We ran ωB97M-V//ωB97X-D3(BJ) on the splitting of a free Sb(CF3)Cl2 molecule into neutral Sb(CF3)Cl and Cl fragments (remark: not checked against measurements) and found that its bond dissociation energy at 0 K is 3.33 eV.
We ran ωB97M-V//ωB97X-D3(BJ) on the gas-phase dissociation InH2Et → InH2 + C2H5 (remark: not checked against measurements) and found that its bond dissociation energy at 0 K is 2.51 eV.
We ran r²SCAN-D4//ωB97X-D3(BJ) on the gas-phase dissociation RhCp(CO)(NCMe) → Rh(CO)(NCMe) + Cp (NCMe: acetonitrile) (remark: not checked against measurements) and found that its bond dissociation energy at 0 K is 3.08 eV.
We ran CCSD(T)//ωB97X-D3(BJ) on the gas-phase dissociation TaMeCl3 → TaMeCl2 + Cl (remark: not checked against measurements; a ground state's spin is unsure) and found that its bond dissociation energy at 0 K is 4.58 eV.
When the splitting of a free SiCl2BrI molecule into neutral SiCl2Br and I fragments is calculated with PBE0-D3(BJ)//ωB97X-D3(BJ) (remark: not checked against measurements), the bond dissociation energy at 0 K is 3.01 eV.
When the gas-phase dissociation SnMeCl3 → SnMeCl2 + Cl is calculated with r²SCAN-D4//ωB97X-D3(BJ) (remark: not checked against measurements), the bond dissociation energy at 0 K is 3.70 eV.
When the gas-phase dissociation AuMe(PH3) → Au(PH3) + CH3 is calculated with ωB97M-V//ωB97X-D3(BJ) (remark: not checked against measurements), the bond dissociation energy at 0 K is 3.23 eV.
When the gas-phase dissociation Ru(CO)3(tBu-dad) → Ru(CO)3 + tBu-dad (tBu-dad: 1,4-di-tert-butyl-1,4-diazabutadiene) is calculated with ωB97M-V//ωB97X-D3(BJ) (remark: not checked against measurements), the bond dissociation energy at 0 K is 2.44 eV.